Relaxed structures from a DFT study of a Ga dangling bond (backed by three N) near the interface of SiO2 on GaN(1-100)

They can include metastable forms and reference structures, such as a clean host or a free molecule. Learned potentials proposed many of the starting structures, and made any amorphous part.

A reaction's end (FGa80H4N80O70Si35, net moment 1 μB), relaxed in HSE06:
270
Lattice="12.7344 0 0 0 10.3688 0 -0.7418 0.9081 25.2844" pbc="T T T"
N 10.91 4.701 0.433
Ga 10.922 2.733 0.608
N 4.566 4.831 0.647
Ga 10.937 7.941 0.637
Ga 1.394 8.047 0.602
N 10.852 9.895 0.644
N 1.464 10.037 0.607
Ga 1.409 2.794 0.699
N 7.722 4.601 0.72
N 1.399 4.747 0.681
Ga 4.59 2.877 0.817
Ga 7.743 8.047 0.841
Ga 4.544 8.059 0.796
N 4.624 10.012 0.828
N 7.705 9.988 0.905
Ga 7.733 2.691 0.959
Ga 12.523 0.239 1.501
Ga 9.348 5.349 1.547
Ga 12.488 5.427 1.479
N 12.52 2.187 1.59
Ga 2.968 5.48 1.605
N 9.353 7.304 1.631
N 12.549 7.381 1.588
Ga 9.358 0.218 1.721
Ga 2.987 0.28 1.695
N 2.982 2.229 1.698
N 9.413 2.157 1.729
Ga 6.17 5.41 1.652
N 2.92 7.423 1.676
N 6.151 7.36 1.69
Ga 6.146 0.274 1.835
N 6.11 2.206 1.848
Ga 12.516 2.823 3.425
N 2.972 4.81 3.444
N 9.354 4.774 3.424
N 12.509 4.787 3.357
Ga 12.536 8.007 3.424
N 12.53 9.971 3.379
Ga 9.376 2.821 3.526
Ga 2.968 2.853 3.513
N 6.154 4.802 3.5
Ga 2.941 8.025 3.504
Ga 6.151 7.997 3.538
Ga 9.364 7.969 3.48
N 9.355 9.927 3.523
N 2.968 9.981 3.503
Ga 6.149 2.852 3.618
N 6.151 9.946 3.607
Ga 1.354 5.428 4.347
Ga 1.355 0.248 4.374
Ga 10.966 0.222 4.383
N 1.359 2.204 4.388
N 7.779 2.185 4.449
N 10.964 2.179 4.415
Ga 4.548 5.439 4.406
Ga 7.772 5.419 4.392
Ga 10.951 5.416 4.352
N 1.357 7.38 4.415
N 4.538 7.385 4.428
N 7.766 7.365 4.419
N 10.964 7.367 4.392
Ga 4.542 0.246 4.459
Ga 7.772 0.225 4.452
N 4.538 2.201 4.466
Ga 1.364 2.834 6.224
Ga 10.943 2.828 6.24
N 1.365 4.791 6.197
N 4.56 4.794 6.243
N 7.764 4.784 6.233
N 10.939 4.784 6.203
Ga 10.959 8.007 6.237
N 1.369 9.972 6.215
N 10.952 9.961 6.223
Ga 4.553 2.84 6.279
Ga 7.769 2.829 6.273
Ga 1.371 8.017 6.251
Ga 4.546 8.016 6.27
Ga 7.76 8.008 6.259
N 4.547 9.966 6.274
N 7.761 9.96 6.274
N 2.951 2.194 7.15
Ga 2.952 5.431 7.14
Ga 12.519 5.425 7.15
N 6.165 2.194 7.165
N 9.359 2.191 7.183
N 12.521 2.19 7.158
Ga 6.167 5.425 7.152
Ga 9.359 5.419 7.155
N -0.197 7.377 7.204
N 2.953 7.383 7.202
N 6.15 7.376 7.165
N 9.367 7.371 7.155
Ga -0.205 10.603 7.158
Ga 2.949 10.608 7.163
Ga 6.152 10.605 7.161
Ga 9.365 10.603 7.157
Ga -0.223 2.833 8.982
Ga 2.961 2.834 8.971
Ga 6.167 2.838 8.993
Ga 9.345 2.832 9.022
N -0.22 4.791 8.991
N 2.955 4.793 8.972
N 6.172 4.792 8.991
N 9.355 4.782 8.996
Ga 6.144 8.013 9.004
Ga 9.372 8.013 8.986
N -0.205 9.963 8.989
N 2.956 9.968 8.99
N 6.146 9.963 8.982
N 9.355 9.969 8.987
Ga -0.18 8.014 9.056
Ga 2.956 8.023 9.057
N 1.369 2.176 9.86
N 4.567 2.183 9.864
N 7.742 2.209 9.95
N 10.935 2.198 9.94
Ga 4.559 5.438 9.873
Ga 7.77 5.404 9.935
Ga 1.371 5.452 9.907
N 7.766 7.357 9.857
N 10.953 7.365 9.949
Ga 1.379 10.579 9.934
Ga 4.551 10.591 9.905
Ga 7.739 10.622 9.871
Ga 10.947 10.607 9.907
Ga 10.931 5.41 9.95
N 4.551 7.388 9.976
N 1.401 7.397 10.077
Ga 1.376 2.868 11.637
Ga 7.773 8.033 11.642
Ga 4.555 2.843 11.664
N 1.361 4.831 11.714
N 4.562 4.8 11.674
N 4.532 9.956 11.723
N 7.722 9.977 11.668
N 10.948 9.952 11.721
Ga 7.715 2.832 11.812
Ga 10.942 2.846 11.777
N 7.789 4.774 11.795
N 10.907 4.794 11.801
Ga 4.575 8.021 11.841
Ga 10.957 8.004 11.771
N 1.384 9.929 11.755
Ga 1.411 8.01 12.012
N 2.951 2.225 12.513
N -0.163 2.145 12.611
N 9.339 2.144 12.636
Ga 2.985 5.406 12.649
Ga 6.147 5.374 12.648
N 6.25 7.33 12.603
N 9.32 7.421 12.643
Ga 9.325 10.58 12.587
N 6.093 2.137 12.719
Ga -0.213 5.367 12.746
Ga -0.202 10.544 12.689
Ga 6.134 10.543 12.66
Ga 2.961 10.613 12.711
Ga 9.343 5.441 12.809
N -0.244 7.322 12.902
N 3.101 7.364 13.095
H 9.367 2.414 13.62
O 2.887 4.441 14.148
Si 0.041 2.761 14.241
Si 2.896 2.857 14.156
O -0.181 4.34 14.245
O 5.986 4.402 14.173
Si 6.372 7.963 14.248
Si 9.215 8.18 14.248
O 6.095 9.532 14.178
O 9.157 9.772 14.181
H 2.882 10.281 14.193
Si 5.755 2.833 14.324
O -0.228 9.611 14.26
Si 12.147 8.075 14.507
O 9.467 5.049 14.587
O 1.51 2.297 14.775
O 4.272 2.346 14.81
O 5.208 7.076 14.934
Si 3.632 7.478 14.874
O 7.828 7.6 14.881
O 10.603 7.757 14.93
O 11.654 1.935 15.053
O 6.665 2.155 15.437
O 3.681 8.913 15.665
O 2.847 6.447 15.829
O 0.156 7.382 15.751
Si 9.358 4.725 16.157
O 7.899 4.144 16.493
Si 11.367 2.311 16.594
O 10.387 3.559 16.591
Si 7.262 2.719 16.822
O 8.235 1.5 17.158
O 0.031 2.728 17.269
O 9.597 5.883 17.255
Si 3.891 9.163 17.27
O 10.768 1.05 17.395
Si 0.091 7.585 17.37
Si 2.783 6.417 17.46
O 0.386 9.162 17.571
O 2.782 10.284 17.637
O 1.244 6.591 17.919
O 3.633 7.707 17.946
O 5.282 9.641 17.968
O 6.288 2.994 18.063
O 3.41 5.097 18.14
Si 9.362 1.094 18.195
O 11.48 7.281 18.184
Si 1.431 9.98 18.475
Si 10.112 6.548 18.627
Si 0.437 2.502 18.813
O 9.045 10.037 18.794
O 0.812 0.96 19.058
O 1.655 3.454 19.122
O 8.941 7.529 19.14
O 9.426 2.247 19.328
Si 3.101 4.046 19.342
O 4.163 2.847 19.409
Si 5.745 2.587 19.518
Si 5.624 9.874 19.564
O 1.826 8.99 19.664
O 6.047 1.04 19.805
O 11.961 2.934 19.767
Si 8.552 8.921 19.832
O 10.429 5.615 19.936
O 6.934 9.008 20.005
Si 10.602 2.401 20.431
O 4.285 9.614 20.459
O 6.414 3.425 20.737
O 3.105 4.73 20.794
Si 2.916 8.804 20.822
O 3.35 7.276 20.937
O 10.889 0.924 20.976
O 8.172 5.339 21.178
O 5.481 5.814 21.223
O 9.414 9.118 21.206
Si 9.772 5.089 21.329
O 10.098 3.509 21.483
Si 6.698 4.79 21.549
Si 3.888 5.91 21.53
O 12.053 9.001 21.779
Si 10.704 9.919 21.799
O 2.056 9.19 22.124
H 5.683 8.654 22.417
O 10.37 5.763 22.712
Si 0.582 9.311 22.784
O 3.493 5.794 23.108
O 0.309 10.892 23.122
O 6.693 4.671 23.171
O 10.523 10.416 23.32
O 8.235 11.155 23.797
O 2.625 0.892 23.857
O 5.417 11.094 23.883
O 8.291 6.546 23.969
Si 9.893 6.449 24.11
O 0.562 8.45 24.147
O 5.629 6.786 24.191
Si 9.763 1.061 24.283
Si 1.095 1.296 24.269
Si 6.905 5.833 24.267
O 10.152 2.612 24.38
O 0.793 2.857 24.381
Si 4.037 6.608 24.38
O 10.451 7.908 24.378
F 7.109 8.869 24.368
Si 6.86 1.163 24.53
Si 4.027 1.312 24.503
O 3.472 8.084 24.53
O 4.049 2.904 24.556
O 6.9 2.737 24.693
H 0.689 5.988 25

A reaction's end (FGa80H3N80O70Si35), relaxed in HSE06:
269
Lattice="12.7344 0 0 0 10.3688 0 -0.7418 0.9081 25.2844" pbc="T T T"
N 10.906 4.704 0.43
Ga 10.919 2.735 0.605
N 4.566 4.833 0.645
Ga 10.937 7.944 0.635
Ga 1.392 8.05 0.606
N 10.851 9.898 0.643
N 1.462 10.04 0.607
Ga 1.406 2.797 0.697
N 7.716 4.606 0.711
N 1.397 4.75 0.68
Ga 4.588 2.879 0.815
Ga 7.737 8.048 0.827
Ga 4.543 8.06 0.791
N 4.623 10.014 0.824
Ga 7.729 2.693 0.948
N 7.702 9.988 0.901
Ga 12.521 0.242 1.5
Ga 9.343 5.352 1.542
Ga 12.485 5.429 1.477
N 12.517 2.19 1.588
Ga 2.966 5.482 1.602
N 9.347 7.308 1.621
N 12.546 7.383 1.588
Ga 9.354 0.222 1.717
Ga 2.987 0.283 1.693
N 2.98 2.232 1.696
N 9.408 2.16 1.724
Ga 6.168 5.412 1.651
N 2.919 7.425 1.675
N 6.149 7.362 1.686
Ga 6.145 0.275 1.83
N 6.109 2.208 1.844
Ga 12.514 2.825 3.423
N 2.97 4.812 3.442
N 9.351 4.777 3.419
N 12.507 4.789 3.355
Ga 12.534 8.01 3.423
N 12.528 9.973 3.378
Ga 9.373 2.823 3.521
Ga 2.966 2.855 3.511
N 6.152 4.803 3.498
Ga 2.94 8.027 3.502
Ga 6.149 7.998 3.534
Ga 9.36 7.971 3.473
N 9.353 9.929 3.519
N 2.967 9.983 3.501
Ga 6.148 2.853 3.614
N 6.149 9.948 3.604
Ga 1.352 5.43 4.345
Ga 10.948 5.418 4.348
Ga 7.771 0.227 4.449
Ga 10.964 0.224 4.38
Ga 1.354 0.251 4.373
N 1.357 2.207 4.386
N 7.777 2.187 4.447
N 10.961 2.182 4.412
Ga 4.546 5.441 4.404
Ga 7.77 5.421 4.39
N 1.355 7.382 4.414
N 4.537 7.387 4.427
N 7.764 7.368 4.415
N 10.96 7.369 4.388
Ga 4.541 0.248 4.457
N 4.537 2.203 4.463
Ga 1.363 2.836 6.222
Ga 10.941 2.829 6.238
N 1.364 4.792 6.196
N 4.559 4.796 6.242
N 7.763 4.786 6.231
N 10.938 4.786 6.201
Ga 1.371 8.018 6.25
Ga 10.957 8.008 6.234
N 1.368 9.974 6.213
N 10.951 9.963 6.221
Ga 4.552 2.841 6.277
Ga 7.768 2.83 6.271
Ga 4.545 8.018 6.269
Ga 7.759 8.009 6.256
N 4.546 9.968 6.272
N 7.76 9.961 6.272
N 2.95 2.195 7.149
Ga 2.951 5.432 7.139
Ga 12.518 5.426 7.148
N 6.164 2.195 7.163
N 9.357 2.192 7.182
N 12.519 2.191 7.156
Ga 6.166 5.426 7.151
Ga 9.358 5.42 7.153
N -0.199 7.378 7.202
N 2.952 7.385 7.2
N 6.149 7.377 7.164
N 9.366 7.372 7.153
Ga -0.206 10.604 7.156
Ga 2.948 10.609 7.161
Ga 6.152 10.606 7.16
Ga 9.364 10.604 7.155
Ga -0.223 2.834 8.981
Ga 2.96 2.835 8.97
Ga 6.167 2.839 8.992
Ga 9.344 2.832 9.02
N -0.221 4.792 8.99
N 2.954 4.794 8.971
N 6.171 4.792 8.99
N 9.354 4.783 8.995
Ga 6.144 8.014 9.003
Ga 9.371 8.014 8.985
N -0.205 9.963 8.988
N 2.956 9.969 8.989
N 6.146 9.964 8.98
N 9.354 9.97 8.986
Ga -0.18 8.015 9.055
Ga 2.956 8.023 9.057
N 1.369 2.176 9.86
N 4.567 2.184 9.864
N 7.742 2.21 9.948
N 10.934 2.199 9.938
Ga 4.559 5.438 9.873
Ga 7.77 5.404 9.934
Ga 10.93 5.411 9.95
Ga 1.37 5.453 9.907
N 7.766 7.357 9.856
N 10.953 7.366 9.948
Ga 1.379 10.579 9.934
Ga 4.551 10.592 9.904
Ga 7.739 10.622 9.87
Ga 10.947 10.607 9.906
N 4.55 7.389 9.976
N 1.4 7.398 10.076
Ga 1.376 2.869 11.637
Ga 7.774 8.033 11.641
Ga 4.554 2.844 11.663
N 1.362 4.831 11.715
N 4.562 4.801 11.674
N 4.533 9.956 11.722
N 7.722 9.977 11.667
N 10.949 9.951 11.72
Ga 7.715 2.832 11.811
Ga 10.942 2.846 11.776
N 7.788 4.774 11.794
N 10.906 4.795 11.802
Ga 4.576 8.022 11.841
Ga 10.958 8.003 11.77
N 1.385 9.93 11.756
Ga 1.411 8.011 12.012
N 2.951 2.224 12.514
N -0.164 2.145 12.611
N 9.339 2.144 12.635
Ga 6.148 5.374 12.647
N 6.251 7.33 12.603
N 9.321 7.42 12.643
Ga 9.326 10.579 12.586
N 6.093 2.137 12.718
Ga -0.213 5.367 12.747
Ga 2.985 5.408 12.651
Ga -0.202 10.544 12.689
Ga 6.135 10.543 12.659
Ga 2.961 10.612 12.712
Ga 9.342 5.439 12.81
N -0.242 7.321 12.903
N 3.103 7.366 13.099
H 9.367 2.414 13.618
O 2.886 4.441 14.149
Si 0.04 2.759 14.241
Si 2.896 2.858 14.157
O -0.184 4.338 14.246
O 5.988 4.402 14.173
Si 6.374 7.963 14.247
Si 9.217 8.18 14.248
O 6.096 9.532 14.178
O 9.161 9.772 14.18
H 2.889 10.276 14.194
Si 5.757 2.834 14.324
O -0.227 9.611 14.26
Si 12.149 8.075 14.508
O 9.455 5.045 14.59
O 1.51 2.297 14.776
O 4.274 2.349 14.811
O 5.213 7.074 14.934
Si 3.637 7.479 14.88
O 7.83 7.601 14.881
O 10.604 7.755 14.93
O 11.655 1.93 15.053
O 6.668 2.156 15.435
O 3.694 8.91 15.679
O 2.851 6.446 15.833
O 0.159 7.385 15.753
Si 9.354 4.719 16.16
O 7.895 4.141 16.508
Si 11.362 2.302 16.594
O 10.381 3.55 16.587
Si 7.258 2.714 16.826
O 8.229 1.493 17.161
O 0.024 2.72 17.272
O 9.601 5.878 17.256
Si 3.898 9.155 17.286
O 10.761 1.04 17.393
Si 0.096 7.581 17.373
Si 2.785 6.409 17.463
O 0.401 9.154 17.584
O 2.793 10.283 17.647
O 1.245 6.58 17.92
O 3.632 7.698 17.956
O 5.284 9.624 18.004
O 6.278 2.978 18.063
O 3.414 5.088 18.14
Si 9.358 1.09 18.198
O 11.482 7.281 18.183
Si 1.443 9.977 18.485
Si 10.114 6.548 18.627
Si 0.436 2.496 18.815
O 9.035 10.039 18.809
O 0.814 0.956 19.063
O 1.655 3.448 19.115
O 8.944 7.53 19.139
O 9.429 2.25 19.324
Si 3.101 4.038 19.343
O 4.162 2.838 19.42
Si 5.744 2.577 19.524
Si 5.631 9.862 19.597
O 1.849 8.996 19.677
O 6.049 1.033 19.821
O 11.963 2.931 19.773
Si 8.555 8.916 19.845
O 10.432 5.616 19.937
O 6.941 8.998 20.041
Si 10.601 2.401 20.432
O 4.311 9.595 20.516
O 6.417 3.423 20.736
O 3.097 4.724 20.794
Si 2.926 8.8 20.845
O 10.883 0.923 20.978
O 3.348 7.269 20.954
O 8.17 5.342 21.167
O 5.475 5.805 21.233
O 9.425 9.106 21.214
Si 9.769 5.091 21.327
O 10.094 3.51 21.482
Si 6.7 4.788 21.548
Si 3.88 5.897 21.538
O 12.058 9.002 21.78
Si 10.708 9.918 21.803
O 2.058 9.187 22.14
O 10.359 5.764 22.712
Si 0.582 9.31 22.791
O 3.481 5.781 23.114
O 0.307 10.893 23.124
O 6.713 4.672 23.17
O 10.526 10.417 23.323
O 8.235 11.15 23.796
O 2.622 0.898 23.855
O 5.412 11.096 23.874
O 8.287 6.57 23.973
Si 9.888 6.456 24.109
O 5.622 6.787 24.162
O 0.557 8.449 24.152
Si 9.762 1.062 24.282
Si 1.093 1.299 24.269
Si 6.904 5.844 24.259
F 7.05 8.887 24.35
O 10.148 2.614 24.377
O 0.788 2.86 24.38
Si 4.034 6.606 24.376
O 10.454 7.911 24.376
Si 6.856 1.156 24.524
Si 4.025 1.316 24.498
O 3.469 8.082 24.526
O 4.048 2.908 24.553
O 6.896 2.731 24.687
H 0.687 5.991 24.999
